crystal  case  method  remark  height of the 0/-1 charge-state transition level above the valence band maximum of monoclinic HfO₂ [eV]
Hf on Si's site near the interface of monoclinic HfO2(001) on amorphous SiO2  distance to interface 2 = 1.6 Å, in a-SiO₂, O coordination number 4  HISS  one site in one model; includes a wider rearrangement of the stack; the same calculation in HSE06 missed its lab check  6.31